DFT results

Task: estimate the r2SCAN with HSE06 band edges result for O on N's site in Ca(SCN)2 in C2/c.
Answer: number of unpaired spins in charge state +1 0.00, number of unpaired spins in charge state -1 0.00 and number of unpaired spins in charge state -2 1

Task: estimate the r2SCAN with HSE06 band edges result for a nitrogen-on-oxygen substitution (N_O) in tetragonal scheelite bismuth orthovanadate.
Answer: (+3/+2) level relative to the valence band maximum 1.29 eV and (+3/+2) level's depth below the conduction band minimum 2.00 eV